DFT results

RPBE//r2SCAN+rVV10 predicts that the reaction HCl(g) → Cl(surface) + 1/2 H2(g) on initially clean Si(100)-p(2×2) with buckled dimers after adsorption of 6.8 Cl atoms per nm² (in-plane supercell area: 1.18 nm2) (remark: r2SCAN+rVV10 missed its lab check on metals) has a mean differential reaction energy over the range from zero to this coverage of -1.45 eV.
RPBE//r2SCAN+rVV10 predicts that the reaction OH(surface) + 1/2 Br2(g) → Br(surface) + 1/2 O2(g) + 1/2 H2(g) on rearranged hydroxylated hexagonal La<sub>2</sub>O<sub>3</sub>(0001) surface with OH groups, after substitution of Br for 7.5 OH per nm² (in-plane supercell area: 1.20 nm2) (remark: not checked against measurements; a rebuilt layer, which a real surface needn't reach) has a mean differential reaction energy over the range from zero to this coverage of 0.93 eV.
RPBE//r2SCAN+rVV10 gives the reaction HBr(g) → Br(surface) + 1/2 H2(g) on initially bare Al(111), after adsorbing 3.6 Br per nm² (0.83 nm² cell) (remark: r2SCAN+rVV10 missed its lab check) a mean differential reaction energy over the range from zero to this coverage of -0.94 eV.
rev-vdW-DF2//r2SCAN+rVV10 predicts that the reaction O(surface) + F2(g) → 2 F(surface) + 1/2 O2(g) on F-terminated MgO(111) (initial bridging fluorine coverage 13.1 nm⁻²) with 1.1 O per nm² exchanged for 2 F each (in-plane supercell area: 0.92 nm2) (remark: not checked against measurements; a rebuilt layer, which a real surface needn't reach) has a mean differential reaction energy over the range from zero to this coverage of -3.24 eV.
HSE06//r2SCAN+rVV10 gives the reaction HF(g) → F(surface) + 1/2 H2(g) on initially bare Si0.5Ge0.5(100), with buckled dimers (p(2×2)), after adsorbing 9.8 F per nm² (in-plane supercell area: 1.23 nm2) (remark: r2SCAN+rVV10 missed its lab check on metals; a rebuilt layer, which a real surface needn't reach; one random arrangement of the alloy) a mean differential reaction energy over the range from zero to this coverage of -1.50 eV.
rev-vdW-DF2//r2SCAN+rVV10 predicts that the reaction OH(surface) + 1/2 Br2(g) → Br(surface) + 1/2 O2(g) + 1/2 H2(g) on a-HfO<sub>2</sub> (initially 6.7 OH/nm²) with 5.0 OH/nm² replaced by Br (in-plane supercell area: 1.20 nm2) (remark: not checked against measurements; a rebuilt layer, which a real surface needn't reach; one patch of a glass that a learned potential made) has a mean differential reaction energy over the range from zero to this coverage of 1.75 eV.
r2SCAN+rVV10 predicts that the reaction N(g) → N(surface) on initially bare Cu(110), after adsorbing 8.4 N per nm² (0.72 nm² cell) (remark: this method missed its lab check; a rebuilt layer, which a real surface needn't reach) has a mean differential reaction energy over the range from zero to this coverage of -4.40 eV.
r2SCAN+rVV10 gives the reaction HBr(g) → HBr(surface, split or whole) on rearranged bare β-Ga<sub>2</sub>O<sub>3</sub>(010) after HBr adsorption to a coverage of 2.9 nm⁻² (in-plane supercell area: 1.37 nm2) (remark: not checked against measurements) a mean differential reaction energy over the range from zero to this coverage of -2.58 eV and an average reaction energy from 0.7 per nm² to this coverage of -2.58 eV.
rev-vdW-DF2//r2SCAN+rVV10 gives the reaction 1/2 H2(g) → H(surface) on ruthenium (0001) surface, bare before adsorption, with 5.3 × 10¹⁴ H atoms/cm² adsorbed (in-plane supercell area: 0.76 nm2) (remark: r2SCAN+rVV10 missed its lab check) a mean differential reaction energy over the range from zero to this coverage of -0.60 eV and an average reaction energy from 4.0 per nm² to this coverage of -0.57 eV.
rev-vdW-DF2//r2SCAN+rVV10 predicts that the reaction 1/2 H2(g) → H(surface) on initially bare NiSi(010) surface (Pnma, shortest axis b) at an adsorbed H coverage of 10.6 nm⁻² (in-plane supercell area: 1.13 nm2) (remark: not checked against measurements; a rebuilt layer, which a real surface needn't reach; the starting surface has a lower form) has a mean differential reaction energy over the range from zero to this coverage of -0.34 eV and an average reaction energy from 7.1 per nm² to this coverage of -0.19 eV.
RPBE//r2SCAN+rVV10 gives the reaction HCl(g) → Cl(surface) + 1/2 H2(g) on initially bare GaAs(110), after adsorbing 13.3 Cl per nm² (1.35 nm² cell) (remark: r2SCAN+rVV10 missed its lab check on metals; a rebuilt layer, which a real surface needn't reach) a mean differential reaction energy over the range from zero to this coverage of -0.29 eV.
RPBE//r2SCAN+rVV10 gives the reaction N(surface) + 3/2 Br2(g) → 3 Br(surface) + 1/2 N2(g) on formerly bare AlN(10-10) after exchanging 4.3 N per nm² for Br at 3 Br per N (in-plane supercell area: 0.93 nm2) (remark: not checked against measurements; a rebuilt layer, which a real surface needn't reach) a mean differential reaction energy over the range from zero to this coverage of -2.78 eV.
RPBE//r2SCAN+rVV10 gives the reaction 1/2 Cl2(g) → Cl(surface) on otherwise bare (10-10) surface of β-Si<sub>3</sub>N<sub>4</sub> with 13.6 Cl adatoms per nm² (in-plane supercell area: 1.32 nm2) (remark: not checked against measurements; a rebuilt layer, which a real surface needn't reach) a mean differential reaction energy over the range from zero to this coverage of -0.60 eV and an average reaction energy from 9.1 per nm² to this coverage of 0.50 eV.
HSE06//r2SCAN+rVV10 gives the reaction O(surface) + 2 HBr(g) → 2 Br(surface) + H2O(g) on initially clean α-Al<sub>2</sub>O<sub>3</sub>(0001) slab in which 5.1 oxygen atoms per nm² have each been exchanged for 2 Br (in-plane supercell area: 1.37 nm2) (remark: not checked against measurements; a rebuilt layer, which a real surface needn't reach) a mean differential reaction energy over the range from zero to this coverage of -0.58 eV and an average reaction energy from 2.9 per nm² to this coverage of 0.56 eV.
rev-vdW-DF2//r2SCAN+rVV10 gives the reaction 1/2 H2(g) → H(surface) on H-adsorbed a-InGaZnO<sub>4</sub> (surface density 5.2 H nm⁻², no preadsorbed species) (in-plane supercell area: 1.16 nm2) (remark: not checked against measurements; a rebuilt layer, which a real surface needn't reach; one patch of a glass that a learned potential made) a mean differential reaction energy over the range from zero to this coverage of -0.58 eV and an average reaction energy from 3.4 per nm² to this coverage of -0.07 eV.
HSE06//r2SCAN+rVV10 predicts that the reaction 1/2 H2(g) → H(surface) on initially bare diamond(100), with symmetric dimers (2×1), after adsorbing 7.9 H per nm² (1.01 nm² cell) (remark: r2SCAN+rVV10 missed its lab check on metals; r2SCAN+rVV10's magnetism here may be an artefact) has a mean differential reaction energy over the range from zero to this coverage of -2.11 eV and an average reaction energy from 4.0 per nm² to this coverage of -2.10 eV.
r2SCAN+rVV10 gives the reaction HCl(g) → Cl(surface) + 1/2 H2(g) on initially bare Mo(110), after adsorbing 14.3 Cl per nm² (0.84 nm² cell) (remark: this method missed its lab check; a rebuilt layer, which a real surface needn't reach) a mean differential reaction energy over the range from zero to this coverage of -1.35 eV.
r2SCAN+rVV10 predicts that the reaction O(surface) + F2(g) → 2 F(surface) + 1/2 O2(g) on (-111) surface of monoclinic ZrO<sub>2</sub>, bare at first, after ligand exchange of 10.5 O per nm² at a ratio of 2 F per O (in-plane supercell area: 1.33 nm2) (remark: not checked against measurements; a rebuilt layer, which a real surface needn't reach) has a mean differential reaction energy over the range from zero to this coverage of -4.85 eV.
RPBE//r2SCAN+rVV10 gives the reaction 1/2 Cl2(g) → Cl(surface) on platinum (110) surface, bare before adsorption, with 1.1 × 10¹⁴ Cl atoms/cm² adsorbed (in-plane supercell area: 0.87 nm2) (remark: r2SCAN+rVV10 missed its lab check; its electronic state is in doubt; r2SCAN+rVV10's magnetism here may be an artefact) a mean differential reaction energy over the range from zero to this coverage of -1.59 eV.
r2SCAN+rVV10 predicts that the reaction OH(surface) + 1/2 F2(g) → F(surface) + 1/2 O2(g) + 1/2 H2(g) on (101) surface of α-cristobalite SiO<sub>2</sub> with 4.9 single silanols per nm², after replacing 4.9 OH per nm² with F (in-plane supercell area: 1.63 nm2) (remark: not checked against measurements) has a mean differential reaction energy over the range from zero to this coverage of -0.67 eV.
rev-vdW-DF2//r2SCAN+rVV10 predicts that the reaction HCl(g) → HCl(surface, split or whole) on clean (110) surface of InP following HCl adsorption to a coverage of 0.7 molecules/nm² (in-plane supercell area: 1.47 nm2) (remark: r2SCAN+rVV10 missed its lab check on metals) has a mean differential reaction energy over the range from zero to this coverage of -1.36 eV.
RPBE//r2SCAN+rVV10 predicts that the reaction N(surface) + H2O(g) + 1/2 H2(g) → O(surface) + NH3(g) on initially bare cubic TaN(100), after replacing 1.3 N per nm² by O (in-plane supercell area: 0.77 nm2) (remark: not checked against measurements; a rebuilt layer, which a real surface needn't reach; r2SCAN+rVV10's magnetism here may be an artefact; the starting surface has a lower form) has a mean differential reaction energy over the range from zero to this coverage of -1.51 eV.
RPBE//r2SCAN+rVV10 predicts that the reaction O(surface) + Cl2(g) → 2 Cl(surface) + 1/2 O2(g) on initially bare bixbyite In2O3(111), after replacing 1.7 O per nm² by 2 Cl each (1.78 nm² cell) (remark: not checked against measurements) has a mean differential reaction energy over the range from zero to this coverage of -1.56 eV.
rev-vdW-DF2//r2SCAN+rVV10 predicts that the reaction 1/2 Cl2(g) → Cl(surface) on silver (100) surface, bare before adsorption, with 18.1 × 10¹⁴ Cl atoms/cm² adsorbed (in-plane supercell area: 1.33 nm2) (remark: r2SCAN+rVV10 missed its lab check; a rebuilt layer, which a real surface needn't reach) has a mean differential reaction energy over the range from zero to this coverage of -1.24 eV and an average reaction energy from 12.0 per nm² to this coverage of -1.03 eV.